Crystal	Symmetry	Theory	Result
orthorhombic Ba3 In9 Pt2	Immm, no. 71	r2SCAN	average Bader volume per Ba atom 27.9 Å3; average Bader volume per Pt atom 28.7 Å3; average Bader volume per In atom 27.2 Å3
monoclinic Ag1 Ir1 La2	P21/m, no. 11	r2SCAN	average Bader volume per La atom 23.9 Å3; average Bader volume per Ir atom 29.6 Å3; average Bader volume per Ag atom 30.2 Å3
rhombohedral Ca1 Ga4 Ni1 Pd2	R-3m, no. 166	r2SCAN	average Bader volume per Ca atom 14.9 Å3; average Bader volume per Ni atom 12.6 Å3; average Bader volume per Pd atom 20.8 Å3; average Bader volume per Ga atom 16.7 Å3
orthorhombic Mn2 Ni3 Pt3	Pmmm, no. 47	r2SCAN	average Bader volume per Mn atom 9.8 Å3; average Bader volume per Ni atom 11.1 Å3; average Bader volume per Pt atom 17.6 Å3
heideite (FeTi2S4)	-	r2SCAN	average Bader volume per Fe atom 10.5 Å3; average Bader volume per Ti atom 9.2 Å3; average Bader volume per S atom 22.4 Å3
orthorhombic La1 N4 Na2 Re1	Pmn21, no. 31	r2SCAN	average Bader volume per Na atom 9.2 Å3; average Bader volume per La atom 22.8 Å3; average Bader volume per Re atom 13.4 Å3; average Bader volume per N atom 20.2 Å3
tetragonal Ca1 Cu1 P2 Pd1	I-4m2, no. 119	r2SCAN	average Bader volume per Ca atom 12.7 Å3; average Bader volume per Pd atom 17.8 Å3; average Bader volume per Cu atom 12.7 Å3; average Bader volume per P atom 18.5 Å3
rhombohedral Sb1 Se6 Tl7	R3, no. 146	r2SCAN+rVV10	average Bader volume per Tl atom 30.4 Å3; average Bader volume per Sb atom 24.3 Å3; average Bader volume per Se atom 32.9 Å3
orthorhombic Al5 As1 Ru6	Immm, no. 71	r2SCAN	average Bader volume per Ru atom 20.2 Å3; average Bader volume per Al atom 4.9 Å3; average Bader volume per As atom 13.3 Å3
Rb2SnSb	Pbcm	r2SCAN+rVV10	average Bader volume per Rb atom 30.5 Å3; average Bader volume per Sn atom 41.2 Å3; average Bader volume per Sb atom 51.4 Å3
rhombohedral Al6 Ga3 Zn2	R-3m, no. 166	r2SCAN	average Bader volume per Zn atom 16.8 Å3; average Bader volume per Ga atom 18.3 Å3; average Bader volume per Al atom 14.6 Å3
ZrNi4Ge2	P42/mnm	r2SCAN	average Bader volume per Zr atom 13.9 Å3; average Bader volume per Ni atom 11.9 Å3; average Bader volume per Ge atom 15.3 Å3